ordered Na<sub>0.5</sub>Li<sub>2.5</sub>Sn<sub>2</sub> (space group R3m), r2SCAN-relaxed structure
functional: LAK + Boltzmann transport with a constant mean free path
remark: the same calculation in r2SCAN missed its lab check
ordinary R<sub>H</sub> (B ∥ a, B → 0, 295 K): -12.6 ×10⁻¹⁰ m³/C
low-field ordinary Hall coefficient R<sub>H</sub> at 295 K for B ∥ c: -5.20 ×10⁻¹⁰ m³/C
295 K ordinary Hall coeff. (low field, avg. over directions, − for electrons, + for holes): -10.1 ×10⁻¹⁰ m³/C

interstitial H in amorphous Ga-Zn oxide (Ga:Zn = 5:1), 174-atom sample no. 3
functional: DFT-r2SCAN
remark: a learned potential made the glass; the activation energy is too high, to judge by measurements
effective long-range hopping barrier with the deepest site as energy zero, charge +1: 1.45 eV

a-HfO<sub>2</sub> slab with 6.7 surface OH per nm², HCOOH adsorbed, 1.19 nm² supercell
functional: ωB97M-V//r2SCAN+rVV10
remark: not checked against measurements; one patch of a glass that a learned potential made
molecular E<sub>ads</sub>, negative for exothermic adsorption: -1.19 eV

N3≡Ga• dangling bond near the Al<sub>2</sub>O<sub>3</sub>/Al<sub>0.25</sub>Ga<sub>0.75</sub>N(0001) interface, 0.9 Å into the Al0.25Ga0.75N from interface 1, the Ga face, (0001), of Al0.25Ga0.75N against Al2O3, total charge 0, reaction: Ga• + HF → Ga-F + H
functional: HISS + transition-state theory with a kT/h prefactor
remark: one path at one site in one model; the released atom ends up bonded, not free; not checked against measurements
log10 k<sub>r</sub> (s⁻¹, ZPE-corrected, T = 125 °C): 4.2
log10 k<sub>r</sub> (s⁻¹, ZPE-corrected, T = 400 °C): 8.0

AlN(0001), with NH2 on three in four of the top Al atoms and NH3 on the rest, carrying the product of Ru(tmm)(CO)3 → Ru(tmm)(CO)2* + CO, H2 adsorbed, 1.00 nm² supercell
functional: transition-state theory on ωB97M-V//r2SCAN+rVV10
remark: not checked against measurements; the polar slab has an unscreened field; the precursor's own reaction is doubtful
Arrhenius activation energy for molecular desorption (250 °C): 0.00 eV
log10 of the rate constant for non-dissociative desorption in s⁻¹ at 150 °C: 12.2
log10 of the rate constant for non-dissociative desorption in s⁻¹ at 250 °C: 12.2
log10 of the rate constant for non-dissociative desorption in s⁻¹ at 350 °C: 12.2
log10 of the rate constant for non-dissociative desorption in s⁻¹ at 450 °C: 12.2

W adatom at a close-packed Cu(100) step
functional: RPBE
remark: the adatom is metastable, as it's lower once it enters or rearranges the surface; functionals disagree on its spin
total-energy difference, adatom at the base of the step minus adatom on the terrace: -0.625 eV

first transition state in the aqueous cleavage of the Ge-Ge bond of Ge(GeH3)(OH)2-GeH3 (a cluster model of germanium) by HF2⁻, 3 further explicit waters, etchant at 1 mol/L, associative path; at this point: Ge-F forms
functional: B3LYP-D4/C-PCM
length of the Ge–Ge bond to the leaving group: 2.439 angstrom
imag. freq. (abs. value): 64 cm⁻¹
length of the partially formed Ge-F bond: 2.651 angstrom
entering group–reaction centre–leaving group angle: 82 °

amorphous InGaZnO<sub>4</sub> cooled from the melt at 3 K/ps, Ga atom (bonded to 4 O at 1.82 to 1.89 Å), quenched sample no. 7, free of defects
functional: r2SCAN with semicore states
remark: such values missed their lab check; a learned potential made the glass
NQCC C_Q for Ga-71: 17.2 MHz

bixbyite indium sesquioxide (space group Ia-3), N substituting for O, charge +3, spin 1, about C1 symmetry, nucleus: In with 5 O at 2.09 to 2.19 Å, 3.43 Å from the atom with the most spin
functional: DD-PBE0 on HSE06 geometries
NQCC of ¹¹⁵In: 307 MHz
site spin magnetisation (Voronoi-cell integration): 0.005 electrons

ZrCl<sub>4</sub>/Ru(0001), clean surface, molecularly adsorbed at 0.99 per nm²
functional: r2SCAN+rVV10
remark: this method missed its lab check
ΔE<sub>ads</sub> (negative means binding): -3.24 eV

clean Mo(110) surface, reaction [C6H5N]H* + Mo(NMe2)4 → [C6H5N]Mo(NMe2)3* + HNMe2 (Mo(NMe2)4 = tetrakis(dimethylamido)molybdenum) at a full inhibitor layer of aniline (bound by aniline → C6H6N* + ½ H2; 2.6 per nm²), 1.54 nm² supercell
functional: optB88-vdW//r2SCAN+rVV10
remark: not checked against measurements
TS energy relative to separated reactants: 0.82 eV
ΔE‡ (from the adsorbed state): 1.72 eV
ΔE<sub>rxn</sub> (separated reactants → adsorbed products): -0.38 eV
reaction energy between isolated reactants and isolated products: -0.11 eV

CsCl-type NiAl Σ3 (111)[1-10] symmetric tilt boundary with interstitial O, segregant areal density 1.76 nm^-2
functional: PBEsol + Landauer transport
remark: the same calculation in r2SCAN missed its lab check on pure metals' clean boundaries; may not be converged
Δγ<sub>GB</sub> (specific resistance change from the clean GB): 0.085 fΩ m²
RA product: 0.764 fΩ m²
1 − T̄ (T̄ = mean electron transmission probability): 45.3 %
ballistic Landauer conductance per unit area: 0.5931 ×10¹⁵ S/m²

gas-phase HfCl<sub>4</sub>(OH<sub>2</sub>) fragmenting into HfCl<sub>3</sub>(OH<sub>2</sub>) and atomic chlorine
functional: B2GP-PLYP-D3(BJ)//ωB97X-D3(BJ)
remark: not checked against measurements
BDE at 0 K: 5.18 eV

hexagonal lanthanum(III) oxide (space group P-3m1), F substituting for O, charge 0, spin 1/2, on the O site with 6 La at a mean 2.73 Å, about C3v symmetry, nucleus: O with 4 La at 2.33 to 2.46 Å, 2.46 Å from the atom with the most spin, mean of 3 alike
functional: DFT-HSE06
remark: this charge is never the stable one; the defect's images may have set the spin's place
¹⁷O isotropic hyperfine coupling constant: -2.42 MHz
anisotropic part b of the ¹⁷O hyperfine interaction (A∥ = a<sub>iso</sub> + 2b): -3.55 MHz
site spin magnetisation (Voronoi-cell integration): 0.065 electrons
l = 1 component of the spin population in the atom's PAW sphere: 0.014 electrons

gaseous CoCl2(tmeda)⁺, quintet, cation of: dichloro(tetramethylethylenediamine)cobalt
functional: ωB97X-D3(BJ)
zero-point vibrational energy (ZPVE): 6.336 eV

Cu atom inserted into amorphous As<sub>2</sub>Se<sub>3</sub>, charge q = +1, E<sub>F</sub> − E<sub>VBM</sub> = E<sub>g</sub>/2, mean of the per-cell minimum-energy sites
functional: PBEsol on r2SCAN geometries
remark: not checked against measurements; a learned potential made the glass; the guest binds to a flaw of the glass in some cells
E<sub>sol</sub> (ref. bulk Cu): -0.14 eV
solution energy referenced to the isolated Cu atom: -4.22 eV

gas-phase dissociative electron attachment e⁻ + GaMe2(dmae) → GaMe2⁻ + dmae, dmae: 2-dimethylaminoethoxo
functional: PBE0-D3(BJ)//ωB97X-D3(BJ)
remark: not checked against measurements
thermodynamic threshold (T = 0 K): 3.55 eV

tetragonal Bi<sub>2</sub>Pd, r2SCAN-relaxed structure
functional: r2SCAN + Boltzmann transport with a constant mean free path
remark: not checked against measurements; without dispersion, so weakly bound layers or chains may lie too far apart; the lattice has imaginary phonons at 295 K in one or more functionals
transverse orbital magnetoresistance ratio averaged over three axes for field times mean free path of 100 T nm: 1.2 %
transverse orbital magnetoresistance ratio averaged over three axes for field times mean free path of 1000 T nm: 40 %
longitudinal orbital MR (three-axis average, field × mean free path = 100 T nm): 0.62 %
longitudinal orbital MR (three-axis average, field × mean free path = 1000 T nm): 19 %

the gas-phase dissociative ionization e⁻ + FeCl2(CO) → FeCl(CO) + Cl⁺ + 2 e⁻
functional: r2SCAN-D4//ωB97X-D3(BJ)
remark: not checked against measurements
thermodynamic threshold (T = 0 K): 16.39 eV

silicon, complex formed by a Mn interstitial defect and a substitutional B atom, charge +1, spin 5/2, about C3v symmetry, nucleus: Si with 4 Si at 2.35 to 2.36 Å, 4.84 Å from the atom with the most spin, mean of 3 alike
functional: r2SCAN on HSE06 geometries
remark: the isotropic part lacks core polarization
²⁹Si isotropic hf coupling (A<sub>xx</sub> + A<sub>yy</sub> + A<sub>zz</sub>)/3: -3.97 MHz
²⁹Si dipolar hyperfine coupling T (A∥ = a<sub>iso</sub> + 2T): -0.87 MHz

initially unpassivated tungsten (110) surface with fluorine adsorbed to an areal density of 21.2 atoms/nm², 0.85 nm² surface cell
functional: r2SCAN+rVV10
remark: a rebuilt layer, which a real surface needn't reach; from a provisional projection
mean ICOHP per F-W bond, added F with 2 W neighbors: -3.14 eV
mean F-W bond order (ICOBI) for added F bonded to 2 W: 0.33

gallium(III) phosphide, Si substituting for Ga, charge state +1
functional: DFT-r2SCAN
shortest Si–P distance around Si (×4): 2.28 angstrom
Si–P bond-stretching force constant (4 nearest P neighbours): 7.1 eV/Å²

molybdenum disilicide (space group I4/mmm), vanadium substituting for Si
functional: DFT-r2SCAN
Ω<sub>rel</sub> (supercell size: 225 sites): 3.2 Å³
d<sub>min</sub>(defect–Si): 2.59 angstrom
net atomic charge of the V defect atom from Bader analysis: 0.94 e

titanium monocarbide (space group Fm-3m), Cl randomly substituted for C, 12.0 defects per 100 lattice sites, i.e. 24% of the C sublattice
functional: DFT-PBEsol
d<sub>min</sub>(Cl–Cl): 2.79 angstrom
shortest Cl–C distance: 2.97 angstrom
shortest Cl–Ti distance: 2.25 angstrom
d<sub>min</sub>(C–C): 3.00 angstrom
shortest C–Ti distance: 1.95 angstrom
d<sub>min</sub>(Ti–Ti): 2.60 angstrom